According to HSE06, Al6SbP2As3 in P31m (remark: doubtful: it includes the strain energy of another functional's geometry) has an Al$_{2}$PAs–Al$_{2}$SbAs mixing energy (P3m1 endmembers as reference) of -4.419 meV per atom.